Q: What does PBEsol give for La8CoPd3 (R-3m) (remark: doubtful: the cell and its end members may not have kept one structure)?
A: The mixing energy relative to La2Pd and La2Co in the R-3m structure is -6.854 meV per atom.